First-principles data

[r²SCAN] LaIr2SiAs in P4/nmm: cell volume per atom = 18.2 Å^3/atom
[r²SCAN] EuFeF6 in R-3: E_f = -3.24 eV per atom
[HSE] zavaritskite (BiOF) in P4/nmm: calculated smallest direct band-gap energy E_g,dir = 4.55 eV [observed: band gap = 3.4 eV]
[r2SCAN+rVV10] Ni2B in I4/mcm: E_f = -0.30 eV per atom [observed: formation enthalpy = -0.22 eV/atom (tetragonal, 298 K)]
[r2SCAN+rVV10] ZnNiF6 in R-3: net spin moment = 0.00 μB/atom
[r²SCAN] ZrIr5Al2 in P4/mmm: E_f = -0.89 eV per atom
[VASP (PBEsol with hybrid band edges)] silicon grown at 1200 °C under a hydrogen partial pressure of 10^−3 bar with gallium and tin concentrations of 10^17.5 and 10^20 cm⁻³ respectively: decimal logarithm of the hole number density per cubic centimetre = 17.44
[r²SCAN] Ti2Fe3OsSi2 in R3m: ρ_calc = 8.88 g/cm3, energy relative to competing phases = 34 meV per atom, atomization energy per atom = 5.65 eV per atom